DFT results

Calculations on CsSnS3 (P-1) with r2SCAN and r2SCAN+rVV10 yield an ωLO,max of 368 cm-1.

With r²SCAN, we obtain for SrCa2O3 (P-3m1) an ωLO,max of 536 cm-1.

With r²SCAN, we obtain for monoclinic B2Ca3S6 (C2/c) an ωLO,max of 904 cm-1.

Calculations on tetragonal IrNiO6Sb (P4_2nm) with r2SCAN+U and HSE06 yield an ωLO,max of 782 cm-1.

Calculations on monoclinic AgAlP2Se6 (C2) with r2SCAN and r2SCAN+rVV10 yield an ωLO,max of 481 cm-1.

With r²SCAN, we obtain for K2ThF6 (P-62m) an ωLO,max of 440 cm-1.

With r²SCAN, we obtain for orthorhombic In2O4Zn (Pnma) an ωLO,max of 732 cm-1.

Calculations on monoclinic K2O5Te2 (P2_1/c) with r²SCAN yield an ωLO,max of 787 cm-1.

With r²SCAN, we obtain for Sr2Sn3O8 (C2/m) an ωLO,max of 643 cm-1.

Calculations on monoclinic La2O5Si (P2_1/c) with r²SCAN yield an ωLO,max of 987 cm-1.

With r²SCAN, we obtain for monoclinic BiO2Rb (C2/c) an ωLO,max of 593 cm-1.

With r2SCAN+U and HSE06, we obtain for trigonal F6SnVZn (P-31c) an ωLO,max of 481 cm-1.

With r2SCAN+U and HSE06, we obtain for trigonal CaF6VZn (P-31c) an ωLO,max of 520 cm-1.

With r2SCAN and r2SCAN+rVV10, we obtain for In7AlSb8 (F-43m) an ωLO,max of 291 cm-1.

Calculations on orthorhombic BaCuScTe3 (Cmcm) with r2SCAN and r2SCAN+rVV10 yield an ωLO,max of 229 cm-1.

With r²SCAN, we obtain for tetragonal BaC2 (I4/mmm) an ωLO,max of 309 cm-1.

Calculations on rhombohedral AlB2LaO6 (R-3) with r²SCAN yield an ωLO,max of 1401 cm-1.

Calculations on LiBaZr2F11 (I4/m) with r²SCAN yield an ωLO,max of 619 cm-1.

Calculations on orthorhombic F6O9Si2TiY4 (Cmcm) with r²SCAN yield an ωLO,max of 1001 cm-1.

With r2SCAN and r2SCAN+rVV10, we obtain for monoclinic B2Ba3S6 (C2/c) an ωLO,max of 873 cm-1.

With r2SCAN and r2SCAN+rVV10, we obtain for BaCaMgBi2 (Cmc21) an ωLO,max of 249 cm-1.

Calculations on triclinic Se9Ti2 (P-1) with r2SCAN and r2SCAN+rVV10 yield an ωLO,max of 339 cm-1.

With r2SCAN+U and PBEsol+U, we obtain for monoclinic Ba6Co4O15Y2 (P2/c) an ωLO,max of 733 cm-1.

Calculations on orthorhombic AsS3Y (Ama2) with r2SCAN and r2SCAN+rVV10 yield an ωLO,max of 374 cm-1.